Simulation summary

Calculations on the aqueous cleavage of the Ge-O bond of Ge(OH)-OGeOH (a cluster model of GeO) by HF (3 further explicit waters, etchant at 1 mol/L, associative path) with ωB97M-V/C-PCM//B3LYP-D4 (remark: this method missed its lab check) yield a Gibbs energy of the reactant complex relative to the separated reactants (25 °C) of 26.0 kJ/mol, a Gibbs energy of the first intermediate relative to the separated reactants (adduct, 25 °C) of -34.6 kJ/mol, a Gibbs energy of the second transition state relative to the separated reactants (2 H transfers, 25 °C) of -5.3 kJ/mol, a Gibbs energy of the second intermediate relative to the separated reactants (adduct, 25 °C) of -21.0 kJ/mol, a Gibbs energy of the third transition state relative to the separated reactants (H transfer, 25 °C) of -17.5 kJ/mol and a Gibbs energy of the third intermediate relative to the separated reactants (adduct, 25 °C) of -26.1 kJ/mol. Calculations on Au on Si's site near the interface of pseudomorphic Si0.75Ge0.25 on Si(001) (2.1 Å into the Si0.75Ge0.25 from interface 1, at a site bonded to 4 Si, Fermi level at the VBM of Si0.75Ge0.25, against fcc Au and Si) with r²SCAN (remark: one site in one model; not checked against measurements) yield a formation energy (charge +1) of 1.61 eV, a formation energy (charge 0) of 1.57 eV, a formation energy (charge -1) of 1.79 eV and a formation energy (charge -2) of 2.48 eV. Calculations on perovskite CaTiO3 with 1 Mg for Ti and 2 Nb for Ti in 8 formula units (lowest arrangement found, stress-free, space group P1) with HSE06 on r2SCAN+rVV10 geometries (remark: not checked against measurements) yield a calculated band gap of 3.9 eV. With r2SCAN+rVV10, we obtain for the band of the bend of OH bonded to Ga (2 modes per cell) at the reacting site before the step O-H* + O-SiH2(NHtBu)* → (O)2SiH2* + tBuNH2 (earlier: SiH2(NHtBu)2 binds at O-H and loses NHtBu as tBuNH2) on a-InGaZnO4 terminated by OH at an areal density of 6.9 nm⁻² (cell covering 1.2 square nanometres) (remark: one small patch, and a learned potential made the glass) a share of the named motion in the band of 32 %. Calculations on NiAl in #221 ([210] tensile deformation with full transverse and shear relaxation) with r²SCAN (remark: past the first instability in r2SCAN) yield a transverse strain (along [001], at 30% tensile strain) of -9.7 %, a transverse strain (along [001], at 32.5% tensile strain) of -9.9 %, a transverse strain (along [001], at 35% tensile strain) of -10.1 %, a transverse strain (along [001], at 37.5% tensile strain) of -10.2 %, a transverse strain (along [001], at 40% tensile strain) of -10.3 % and a transverse strain (along [001], at 42.5% tensile strain) of -10.3 %. With HSE06 ΔSCF on r2SCAN+rVV10 geometries, we obtain for a surface Ga atom (bonded to 3 O, and to Cl of the adsorbate; 0.1 Å above the adsorbate-free surface's top heavy atom; Ga-O 1.77 to 1.91 Å, Ga-adsorbate Cl 2.30 Å; one of 2 alike) beside reacted ZrCl4 (split into Cl3Zr (on Ga and O) and Cl (on Ga)) on clean β-Ga2O3(010) surface (surface coverage 0.73 nm⁻²) (remark: its lab check passed, but had no case like this; the surface is metastable, as it has a lower form; other products may be lower) a core-level Ga 2p3/2 binding-energy shift (relative to the substrate's own line) of 0.10 eV. With LAK ΔSCF on r2SCAN geometries, we obtain for an O atom (of a hydroxyl; neighbours Zn at 1.98 Å (which has 3 O), In at 2.30 Å (6 O), Zn at 2.40 Å (5 O); H at 0.991 Å; 0.99 Å from the defect) at interstitial H (charge -1; as a hydroxyl; nearest metals Zn at 2.3 Å, In at 2.5 Å, Zn at 2.5 Å, Zn at 2.7 Å and In at 3.0 Å) in a-InZnO (In:Zn = 1:1) (remark: a learned potential made the glass; it may ionize in a larger cell; metals trap two of the electrons, and in HSE06 such forms are almost never as stable as charge +1; includes a lasting rearrangement of the glass; without the cell's charged background, about 0.2 eV higher per unit of positive charge) a core-level O 1s binding-energy shift (relative to its element's mean in the defect-free film) of 0.60 eV. Calculations on the (Al_{Si} + Se_{Si}) complex in diamond cubic Si in #227 (charge 0, spin 1/2, about C3v symmetry, nucleus: Se with 3 Si at 2.50 to 2.51 Å and 1 Al at 2.55 Å, part of the defect, 2.5 Å from the atom with the most spin) with r2SCAN on HSE06 geometries (remark: probably depends on the cell's size; the isotropic part lacks core polarization; in a test radical the isotropic part was over 25% off the all-electron value) yield an isotropic ⁷⁷Se hyperfine coupling a of 1270 MHz and an axial ⁷⁷Se hyperfine coupling b (A∥ = a + 2b) of 17.7 MHz.